WTiO4 (I-4m2), (100) surface, 5.8 Å film | DFT (r2SCAN) | mean density of states in a window of roughly ±0.2 eV centred on EF: 0.296 states/eV per atom
ordered Sn0.25Si0.75S0.25Se1.75 (P1) | DFT (r2SCAN) | directional harmonic mean hole mass ⟨1/mh*⟩⁻¹: 1.203 m₀ | E_mix (ref. Sn4SSe7 and Si4SSe7, both C2): 0.204 meV per atom
antiperovskite Li3OBr (Pm-3m) | DFT (PBEsol) | calculated largest spacing between adjacent energy levels near the Fermi level: 4.304 eV | calculated E_LUMO − E_HOMO: 4.304 eV
VMoN2 (P-3m1), neutral H interstitial defect, 36-atom supercell, elemental reference states | PET-OMat-S (machine-learned potential) | formation energy E_f: 1.97 eV